Simulation summary

| crystal | space group | system | theory | remark | formation energy E_f [eV] |
|---|---|---|---|---|---|
| Au4Zn3In | P4/mmm, No. 123 | neutral vacancy on the Zn sublattice (site 2 of 3), relative to the pure elements, supercell of 32 atoms | r2SCAN+SOC | doubtful: it includes the strain energy of another functional's geometry | 0.50 |
| Ba2SnBi2 | P4/mbm, No. 127 | neutral vacancy on the Ba sublattice, relative to the pure elements, supercell of 30 atoms | BEEF-vdW | doubtful: it includes the strain energy of another functional's geometry | 2.23 |